DFT results

| compound | case | method | ionization potential [eV] |
|---|---|---|---|
| tetragonal perovskite BTO | (100) surface, terminated by TiO2 over BaO, from the bulk band edges | HSE06 | 7.29 |